{"formula": "HgAs₂", "sg": "P3̄m1, #164", "xc": "PET-OMAD-S+D3(BJ) (machine-learned potential)", "energy of formation [eV/atom]": 0.07}
{"formula": "SrAg2GaGe", "sg": "I4mm", "case": "(100) surface, 9.0 Å film", "xc": "HSE06 hybrid DFT", "density of states within about 0.2 eV of the Fermi level [states/eV per atom]": 0.255}
{"formula": "Sc₅PtAu₄", "sg": "P4/mmm, #123", "case": "(101) facet, thickness t = 13.2 Å", "xc": "HSE06 hybrid DFT", "work function [eV]": 3.53}
{"formula": "XA-type Mn₂CoGa", "case": "(110) facet, thickness t = 4.0 Å", "xc": "N12", "net moment [μB/atom]": 2.01}
{"formula": "Ti₃Ir₂Pd", "sg": "P4/mmm, #123", "case": "(110) facet, thickness t = 8.1 Å", "xc": "PET-OMat-S (machine-learned potential)", "surface energy [J/m2]": 1.83}
{"formula": "TaWMo₂S₈", "sg": "Pm, #6", "case": "V_S⁰ defect (site 4 of 8), 24-atom supercell", "xc": "optB88-vdW", "density of states within about 0.4 eV of the Fermi level [states/eV per atom]": 0.318}
{"formula": "La2Rh2Pd4B", "sg": "P4/mmm", "case": "Pt substituting for Pd (13-fold site), 1 in 16", "xc": "DFT (PBEsol)", "substitution energy [eV]": -0.15}
{"formula": "NbW", "sg": "P4/nmm, #129", "case": "(100) facet, thickness t = 11.3 Å", "xc": "r2SCAN meta-GGA", "work function [eV]": 4.61}
{"formula": "IrIn₈O₈", "sg": "I4/mmm, #139", "case": "Ir_In⁰ defect (site 1 of 2), 34-atom supercell", "xc": "r2SCAN meta-GGA", "density of states within about 0.4 eV of the Fermi level [states/eV per atom]": 0.047, "net spin moment of the cell [μB]": 0.000, "largest spin moment on one atom [μB]": 0.000}
{"formula": "LaAuO₃", "sg": "P2₁/m, #11", "case": "Mg_Au defect, 1/6 substitution", "xc": "r2SCAN meta-GGA", "net spin moment of the cell [μB]": 1, "largest spin moment on one atom [μB]": 0.162}
{"formula": "AlN", "sg": "F-43m", "case": "Mo substituting for Al, 1 in 16", "xc": "r²SCAN+rVV10", "net spin moment of the cell [μB]": 2.999, "largest spin moment on one atom [μB]": 1.495}
{"formula": "Ca₃EuP₂Br₂", "sg": "Pm, #6", "xc": "r2SCAN meta-GGA", "net moment [μB/atom]": 0.87}
{"formula": "Ti₃AuAl₂", "sg": "P4/mmm, #123", "xc": "HSE06 hybrid DFT", "density of states within about 0.4 eV of the Fermi level [states/eV per atom]": 0.627}
{"formula": "Pb₃Cd₂S₅", "sg": "C2/m, #12", "xc": "LC-ωPBE", "calculated band gap [eV]": 5.87}
{"formula": "LiCl₂", "sg": "P1̄, #2", "xc": "DFT (PBEsol)", "energy of formation [eV/atom]": -1.27}
{"formula": "Mn₆Rh₅Pd", "sg": "Cmmm, #65", "case": "(010) facet, thickness t = 12.7 Å", "xc": "r2SCAN meta-GGA", "density of states within about 0.2 eV of the Fermi level [states/eV per atom]": 0.695, "spin polarisation near the Fermi level [%]": 40.86, "largest spin moment on one atom [μB]": 4.247}
{"formula": "ordered Ca₃Ga₀.₅Al₀.₅", "sg": "I4/mmm, #139", "case": "(100) facet, thickness t = 7.9 Å", "xc": "HISS", "remark": "doubtful: it includes the strain energy of another functional's geometry", "surface energy [J/m2]": 0.56}
{"formula": "ordered Ba₀.₈Ca₀.₂Te", "case": "slab cut parallel to the (112̄0) plane, ≈10-Å-thick layer, film plane {110} in the underlying cubic frame", "xc": "HSE06 hybrid DFT", "calculated band gap [eV]": 2.24}
{"formula": "Y₂Ir₃NiAl₄", "sg": "P4̄m2, #115", "xc": "HISS", "density of states within about 0.4 eV of the Fermi level [states/eV per atom]": 0.392}
{"formula": "ordered MoS₁.₅Te₀.₅", "sg": "Pmc2₁, #26", "xc": "r²SCAN+rVV10", "calculated widest gap near the Fermi level [eV]": 0.835, "calculated gap between filled and empty levels [eV]": 0.835}
{"formula": "Ag₅InF₈", "sg": "C2/m, #12", "case": "V_F⁰ defect (site 1 of 3), 28-atom supercell", "xc": "r2SCAN meta-GGA", "calculated widest gap near the Fermi level [eV]": 0.571, "calculated gap between filled and empty levels [eV]": 0.000}
{"formula": "Zr2Ti2NbN5", "sg": "R-3m", "case": "W substituting for Nb, 1 in 4", "xc": "r2SCAN meta-GGA", "density of states within about 0.4 eV of the Fermi level [states/eV per atom]": 0.399}
{"formula": "zinc-blende CdTe", "sg": "F4̄3m, #216", "case": "Mo_Cd defect, 1/16 substitution", "xc": "TASK", "remark": "doubtful: a missing or small moment may come from starting with too little spin, or none", "net spin moment of the cell [μB]": 0.007, "largest spin moment on one atom [μB]": 0.000}
{"formula": "Zr₃RhCu₂Al₃", "sg": "P31m, #157", "xc": "mTASK", "density of states within about 0.4 eV of the Fermi level [states/eV per atom]": 0.609}
{"formula": "PdGeSe3", "sg": "C2/m", "case": "Ga substituting for Ge, 1 in 6", "xc": "DFT-LDA", "remark": "doubtful: it includes the strain energy of another functional's geometry", "substitution energy [eV]": -0.22}
{"formula": "Nb2Mn3Pd", "sg": "P63/mmc", "case": "Li substituting for Pd, 1 in 6", "xc": "HSE06 hybrid DFT", "remark": "doubtful: the average over energy may be far from the value at the Fermi level itself, and can even change the other way", "density of states within about 0.4 eV of the Fermi level [states/eV per atom]": 0.625}
{"formula": "Rb₂ZrCl₄Br₂", "sg": "C2/m, #12", "case": "(010) facet, thickness t = 3.6 Å", "xc": "HSEsol", "remark": "doubtful: it includes the strain energy of another functional's geometry", "surface energy [J/m2]": 0.09}
{"formula": "L21 NbRu₂Al", "case": "Li_Nb defect, 1/8 substitution", "xc": "DFT (PBEsol)", "density of states within about 0.4 eV of the Fermi level [states/eV per atom]": 0.446}
{"formula": "CaLaSe₂", "sg": "I4₁/amd, #141", "xc": "r2SCAN meta-GGA", "volume [Å³/atom]": 27.4}
{"formula": "NaReO₄", "sg": "I4₁/a, #88", "case": "(001) facet, thickness t = 11.5 Å", "xc": "DFT-LDA", "remark": "doubtful: it includes the strain energy of another functional's geometry", "surface energy [J/m2]": 0.34}
{"formula": "Ir₃Co", "sg": "P6̄m2, #187", "case": "Pd_Ir defect (next to 12 Ir), 1/27 substitution", "xc": "r2SCAN meta-GGA", "density of states within about 0.4 eV of the Fermi level [states/eV per atom]": 0.971, "spin polarisation near the Fermi level [%]": 2.79, "net spin moment of the cell [μB]": 22.35, "largest spin moment on one atom [μB]": 2.114}
{"formula": "CdHgZn2Te4", "sg": "R3m", "case": "zinc-site boron (site 2 of 2), on 1 of 8 sublattice sites", "xc": "r2SCAN meta-GGA", "substitution energy [eV]": 3.77}